Calculated properties

According to HSE, As2 P1 Sb1 Sn2 Zn2 (P1, triclinic) (remark: doubtful: it includes the strain energy of another functional's geometry) has an E_mix (ref. Zn2Sn2As3Sb and Zn2Sn2P3Sb, both C2) of -3.763 meV/atom.